AgCu2In (F-43m)
functional: PET-OMat-S (machine-learned potential)
stiffness matrix element C11: 93.42 GPa
stiffness matrix element C12: 97.16 GPa
stiffness matrix element C44: 39.34 GPa

KAg3Li4S4 (P-43m)
functional: DFT-PBE
remark: doubtful: the cell is unstable against strain in DFT
stiffness matrix element C11: 66.31 GPa
stiffness matrix element C12: 31.68 GPa
stiffness matrix element C44: -19.06 GPa